formula; symmetry; theory; remark; formation energy [eV per atom]; expt.
ZrPd2Sn; P6_3/mmc; PBEsol; -; -0.75; -
HfTi2WN4; Pmm2; r2SCAN+rVV10; doubtful: it includes the strain energy of another functional's geometry; -1.56; -
In4As3P; Pm-3m; PBEsol; -; -0.05; -
KLiGeCl6; F-43m; PET-OMat-S (machine-learned potential); -; -1.38; -
In2Al2PBi3; R3m; PBEsol; -; 0.05; -
RbLiMgSe2; I-4m2; r²SCAN; -; -1.51; -
In3GaAs2Sb2; C2/m; r²SCAN; -; -0.05; -
YScAgIn; F-43m; TPSS; -; -0.40; -
CsZn2BO3Cl2; R32; MACE-MPA-0+D3(BJ) (machine-learned potential); -; -2.00; -
Hf2ZrSe4Te2; P3m1; r2SCAN+rVV10; -; -1.36; -
Mn3Si; Pm-3m; r²SCAN; -; -0.17; Mn3Si (cubic, Fm-3m): formation enthalpy = -110.5 kJ/mol (298 K)
AgInS2; Pmn2_1; r²SCAN; -; -0.51; -
WCo4Al3; I4/mmm; r²SCAN; -; -0.40; -
RbIrS2; R-3m; optB88-vdW; -; -0.88; -
GaInAsN; P3m1; LAK; doubtful: it includes the strain energy of another functional's geometry; -0.03; -
ZrCo2Zn; Fm-3m; RPA@PBEsol; doubtful: it includes the strain energy of another functional's geometry; -0.23; -